Computed values

1. Sc4Rh2AuCu [R-3m]: HSE06 hybrid DFT (remark: doubtful: it includes the strain energy of another functional's geometry) ΔH$_f$ -0.87 eV/atom
2. Ta$_5$Mo$_2$ [#166]: rev-vdW-DF2 mean density of states in a window of roughly ±0.4 eV centred on E$_F$ 0.952 states/eV per atom